DFT results

Calculations on a neutral O vacancy (VO) in alpha-cristobalite silica (O-rich conditions) with r2SCAN meta-GGA yield an E_f (unrelaxed) of 6.77 eV and a total magnetic moment change ΔM of 0.0 μB.

With r2SCAN+rVV10, we obtain for a neutral Mg vacancy (VMg) in MgCdTe2 in P-4m2 (Mg-rich conditions) a ΔE_f of 4.20 eV.

With r2SCAN meta-GGA, we obtain for a (2 0 1)-oriented surface of yttrium oxyfluoride (YOF) in Pnma (terminated by OF over O) a filled surface-state position with respect to the VB maximum of 0.56 eV, an unoccupied surface-state position below the conduction band edge of 0.32 eV and an isotropic surface stress f (tensile positive) of 2.7 N/m.

With r2SCAN+rVV10, we obtain for Mg2ScI6 in C2/m a theoretical single-layer band gap of 0.00 eV.